First-principles data

[r2SCAN+rVV10] monoclinic AlCaN₃Si (space group Cc): unit-cell parameter a = 9.836 Å, b = 5.639 Å, lattice constant c = 5.033 Å, angle between the a and c axes = 90.13 deg